Computed values

With r2SCAN, we obtain for diffusion of the S_As-V_As complex in gallium arsenide (path: the lowest for long-range travel, charge -2) (remark: a rival form or path lies close; this method missed its lab check) a migration barrier at a hydrostatic volume change of -1.5% of 3.056 eV, a migration barrier at a hydrostatic volume change of +1.5% of 3.193 eV, a migration barrier at -2% biaxial strain in the (001) plane in the most favourable orientation of 2.902 eV, a migration barrier at +2% biaxial strain in the (001) plane in the most favourable orientation of 3.076 eV, a migration barrier at -1% strain under uniaxial stress along [110] in the most favourable orientation of 3.030 eV and a migration barrier at +1% strain under uniaxial stress along [110] in the most favourable orientation of 3.066 eV.

With r2SCAN, we obtain for Ti migration by the interstitial mechanism in cubic Y2O3 (space group Ia-3) (path: the lowest for long-range travel, charge +2) (remark: a rival form or path lies close; the supercell may bias an open shell's anisotropy; a doubtful electronic state; not checked against measurements) a migration barrier at a hydrostatic volume change of -1.5% of 2.146 eV, a migration barrier at a hydrostatic volume change of +1.5% of 2.040 eV, a migration barrier at -2% biaxial strain in the (001) plane in the most favourable orientation of 2.043 eV, a migration barrier at -1% strain under uniaxial stress along [110] in the most favourable orientation of 2.047 eV and a migration barrier at +1% strain under uniaxial stress along [110] in the most favourable orientation of 2.017 eV.

With r2SCAN, we obtain for diffusion of the N_O-V_O complex in hafnium silicate (space group I4_1/amd) (path: the lowest for long-range travel along one line, charge -1) (remark: a rival form or path lies close; not checked against measurements) a migration barrier at a hydrostatic volume change of -1.5% of 4.161 eV, a migration barrier at a hydrostatic volume change of +1.5% of 3.941 eV, a migration barrier at -2% biaxial strain in the (001) plane of 4.198 eV, a migration barrier at +2% biaxial strain in the (001) plane of 3.836 eV, a migration barrier at -1% strain under uniaxial stress along [100] in the most favourable orientation of 4.094 eV and a migration barrier at +1% strain under uniaxial stress along [100] in the most favourable orientation of 3.997 eV.

With r2SCAN, we obtain for S migration by the vacancy mechanism in BN (space group F-43m) (path: the lowest for long-range travel, on N's site, paired with a vacancy of N, charge +2) (remark: the pair may not be bound; a rival form or path lies close; not checked against measurements) a migration barrier at a hydrostatic volume change of -1.5% of 7.417 eV, a migration barrier at a hydrostatic volume change of +1.5% of 7.158 eV, a migration barrier at -2% biaxial strain in the (001) plane in the most favourable orientation of 6.871 eV, a migration barrier at +2% biaxial strain in the (001) plane in the most favourable orientation of 6.534 eV, a migration barrier at -1% strain under uniaxial stress along [110] in the most favourable orientation of 7.217 eV and a migration barrier at +1% strain under uniaxial stress along [110] in the most favourable orientation of 7.090 eV.

With PBEsol, we obtain for diffusion of the Au_Ta-V_Ta complex in B1 tantalum carbide (path: the lowest for long-range travel) (remark: a rival form or path lies close; not checked against measurements) a migration barrier at a hydrostatic volume change of -1.5% of 4.157 eV, a migration barrier at a hydrostatic volume change of +1.5% of 3.910 eV, a migration barrier at -2% biaxial strain in the (001) plane in the most favourable orientation of 4.252 eV, a migration barrier at -1% strain under uniaxial stress along [100] in the most favourable orientation of 4.068 eV and a migration barrier at +1% strain under uniaxial stress along [100] in the most favourable orientation of 3.987 eV.

Calculations on interstitial boron diffusion in disilicon dinitride oxide (space group Cmc2_1) (path: the lowest for long-range travel along one line, charge +3) with r2SCAN (remark: a rival form or path lies close; not checked against measurements) yield a migration barrier at a hydrostatic volume change of -1.5% of 1.545 eV, a migration barrier at a hydrostatic volume change of +1.5% of 1.591 eV, a migration barrier at -2% biaxial strain in the (001) plane of 1.783 eV, a migration barrier at -1% strain under uniaxial stress along [100] of 1.694 eV and a migration barrier at +1% strain under uniaxial stress along [100] of 1.430 eV.

With r2SCAN, we obtain for interstitial iron diffusion in 3C-silicon carbide (path: the lowest for long-range travel, charge +2) (remark: a change of spin could lower the barrier; not checked against measurements) a migration barrier at a hydrostatic volume change of -1.5% of 2.910 eV, a migration barrier at a hydrostatic volume change of +1.5% of 2.565 eV, a migration barrier at -2% biaxial strain in the (001) plane in the most favourable orientation of 2.986 eV, a migration barrier at +2% biaxial strain in the (001) plane in the most favourable orientation of 2.388 eV, a migration barrier at -1% strain under uniaxial stress along [110] in the most favourable orientation of 2.724 eV and a migration barrier at +1% strain under uniaxial stress along [110] in the most favourable orientation of 2.559 eV.

With r2SCAN, we obtain for diffusion of the Cl_O-V_O complex in rhombohedral perovskite lanthanum aluminate (path: the lowest for long-range travel, charge +3) (remark: rough, as the host's stress is far from linear; the pair may not be bound; a rival form or path lies close; an unconfirmed saddle; not checked against measurements) a migration barrier at a hydrostatic volume change of -1.5% of 1.096 eV, a migration barrier at a hydrostatic volume change of +1.5% of 1.009 eV, a migration barrier at +2% biaxial strain in the (001) plane of 0.865 eV and a migration barrier at -1% strain under uniaxial stress along [100] in the most favourable orientation of 1.125 eV.